We ran r2SCAN+D3(BJ) on Be1 Mg1 Se2 in I-42d, #122 and found that its mean electron effective mass is 0.38 electron masses.
We ran LAK on ordered In<sub>0.8</sub>Ga<sub>0.2</sub>As in R3m, #160 (remark: doubtful: it includes the strain energy of another functional's geometry) and found that its formation energy is -0.4 eV per atom.